Q: What does PBEsol ΔSCF on HSE06 geometries give for an O atom (bonded to 1 C at 1.24 Å and 1 Zn at 1.97 Å with an angle of 144°; bonded to the added C; 4.6 Å into the amorphous InGaZnO4 from the interface) at C on O's site with added F (charge +5; 4.4 Å into the amorphous InGaZnO4 from the interface) in a stack of a-SiO₂ on a-InGaZnO₄ (model 2) (remark: atoms' shifts narrowly missed their lab check; one small model of the interface; includes a wider rearrangement of the stack; an unsure alignment; atoms move off their sites)?
A: The E_B(O 1s, with defect) − E_B(O 1s, same atom without defect) is 2.01 eV, the initial-state term of ΔE_B(O 1s) relative to the same atom in the defect-free model is 1.40 eV and the O 1s chemical shift due to final-state effects, relative to the same atom in the defect-free system is 0.61 eV.

Task: estimate the HSE06 ΔSCF result for an O atom (bonded to 2 Si at 1.72 to 1.77 Å and 1 Hf at 2.49 Å; 2.3 Å from the defect's centre; 0.6 Å into the amorphous HfO2 from the interface) at an O vacancy (charge 0; 1.0 Å into the amorphous HfO2 from the interface) in a stack of HfO2 on Si(001) (remark: atoms' shifts narrowly missed their lab check; one small model of the interface).
Answer: E_B(O 1s, with defect) − E_B(O 1s, same atom without defect) -0.06 eV